Computed values

Task: estimate the DFT (PBEsol) result for P2SiSr in #122.
Answer: bulk elastic modulus 59 GPa

Q: What does DFT (PBEsol) give for AuBaO4 in #2 (remark: doubtful: it relaxed to a cell whose proportions differ from the given one's by over 8%)?
A: The bulk elastic modulus is 51 GPa.